rev-vdW-DF2 run on β-Si3N4(0001) covered with NH2 (6.0 nm⁻²) and NH (6.0 nm⁻²), band of the antisymmetric C-H stretch of CH3 bonded to N (the lower in wavenumber of 2 such; one mode per cell) at the reacting site after the step N-H* + SiMe2(NMe2)2 → N-SiMe(NMe2)2* + CH4, supercell cross-section 1.5 nm² (remark: not checked against measurements; the product may have lower forms) finished: infrared intensity (per cell, field normal to the surface) = 8.4 km/mol
transition-state theory on r2SCAN+rVV10 run on hydroxylated MgO(111), with 13.1 bridging OH per nm², etch step *Mg + *OH + HCl(g) → *Mg-Cl + H2O(g) (HCl turning OH into H2O), 0.91 nm² cell (remark: not checked against measurements; a barrierless path may exist; a higher saddle may lie on the way; the saddle covers only a later part of the step; the saddle may be that of another motion) finished: log10 of the rate of crossing the barrier in s⁻¹ (from the gas at 1 Torr, per free site, 25 °C) = 3.3, log10 of the rate of crossing the barrier in s⁻¹ (from the gas at 1 Torr, per free site, 250 °C) = 3.4, log10 of the rate of crossing the barrier in s⁻¹ (from the gas at 1 Torr, per free site, 600 °C) = 3.5, log10 of the rate constant of crossing the barrier in s⁻¹ (from the start of the path, 25 °C) = -4.0, log10 of the rate constant of crossing the barrier in s⁻¹ (from the start of the path, 250 °C) = 3.5, log10 of the rate constant of crossing the barrier in s⁻¹ (from the start of the path, 600 °C) = 7.5
r2SCAN run on phosphorus-doped SiGe (F-43m) with a dopant concentration of 2.2×10²⁰ atoms/cm³ (0.926% of the germanium replaced), atomically ordered alloy, neutral dopants on a regular lattice, r2SCAN cell of the dopant-free crystal, SOC off (remark: not checked against measurements) finished: band velocity relative to the undoped band's (corrected for the array's band folding, at the Fermi surface) = 0.98, spectral weight kept by the unfolded band (at the Fermi surface) = 95 %, share of the band on P (at the Fermi surface) = 2.6 %, share of the band on the replaced atom before doping (at the Fermi surface) = 0.5 %
r2SCAN+rVV10 run on AlN(0001), with NH2 on three in four of the top Al atoms and NH3 on the rest, carrying the product of N-H* + MoOCl4 → N-MoOCl3* + HCl, reaction MoOCl3* + H2 → MoHOCl2* + HCl, 1.00 nm² cell (remark: the polar slab has an unscreened field; the precursor's own reaction is doubtful; the reference surface relaxed to a lower form) finished: length of the new Mo-H bond in the product = 1.74 Å
r2SCAN+rVV10 run on (001) surface of non-polar orthorhombic (Pbcn) ZrO2, with water at a chemical potential of -1.5 eV from a free molecule's energy at 0 K, lowest termination found (remark: this method missed its lab check; the Pbcn crystal isn't quite a minimum) finished: surface energy = 1.49 J/m²
LAK with a full core hole on r2SCAN geometries run on amorphous In-Ga-Zn oxide (In:Ga:Zn = 1:2:1), O atom (neighbours Ga at 1.84 Å (which has 4 O), Ga at 1.86 Å (4 O), Zn at 1.89 Å (4 O); 2.48 Å from the defect) at an O vacancy (charge +2; the missing O was bonded to 3 Ga; nearest metals Ga at 2.5 Å, Ga at 2.7 Å, Ga at 3.3 Å, Zn at 3.3 Å and Zn at 3.4 Å) (remark: such values missed their lab check; a learned potential made the glass; includes a lasting rearrangement of the glass) finished: shift of the onset of the O K-edge absorption (relative to the same atom without the defect) = 0.08 eV, shift of the centroid of the O K-edge absorption (relative to the same atom without the defect) = -0.29 eV
r2SCAN on r2SCAN+rVV10 geometries run on α-cristobalite SiO2(101) slab with single (Q3) silanols at a coverage of 4.9 nm⁻², surface O atom (bonded to Si, and to Al of the adsorbate; 0.3 Å below the adsorbate-free surface's top heavy atom) beside the adsorbed product of the step O-SiMe3* + AlMe3 → O-AlMe2* + SiMe4 (earlier: SiMe3(NMe2) binds at O-H and loses NMe2 as HNMe2), adsorption density 0.61 nm⁻² (remark: the product may have lower forms) finished: Bader charge of O (ground state) = -1.63 e, Bader charge of O (with the core hole, counting its charge) = -0.90 e
ωB97M-V/SMD//B3LYP-D4 run on TS1 for Si–N bond cleavage in Si(NH2)2F–N(SiH3)2 (silicon nitride cluster model) by OH⁻ in water, 3 further explicit waters, etchant at 1 mol/L, associative path; at this point: Si-O forms and H transfer finished: Si-N Wiberg bond order (bond to the leaving group) = 0.70, intrinsic atomic orbital charge on the central Si = 1.81 e, intrinsic atomic orbital charge on the leaving N = -1.34 e, Si-O Wiberg bond order (forming bond) = 0.15